DFT results

Crystal; Space group; Case; Theory; Result
Ba2O10P2U; C2/m, no. 12; (001) surface plane, terminated by O over O and Ba, from the bulk band edges; DFT-HSE06; CBM depth below vacuum 3.3 eV
CaAlTaO5; C2/c; -; r2SCAN with HSE06 band edges; "p-type pinning energy E_pin(p) − E_VBM 1.81 eV; E_C − E_F at the n-type dopability limit 0.67 eV"